InSr3N3 (P6_3/m) by r2SCAN → formation enthalpy -0.60 eV atom⁻¹
Ga2IrGe (Cmcm) by r2SCAN → formation enthalpy -0.24 eV atom⁻¹
YI2 (R3m) by r²SCAN+rVV10 → formation enthalpy -1.49 eV atom⁻¹
PtY4Se3 (Cmmm) by r2SCAN → formation enthalpy -1.86 eV atom⁻¹
Sc8CTe3Se3 (R-3m) by r2SCAN → formation enthalpy -1.34 eV atom⁻¹
Bi5Sn2Ba5 (C2/m) by r²SCAN+rVV10 → formation enthalpy -0.88 eV atom⁻¹
AlRh3 (I4/mmm) by r2SCAN → formation enthalpy -0.52 eV atom⁻¹
FeTaSi (Pnma) by r2SCAN → formation enthalpy -0.53 eV atom⁻¹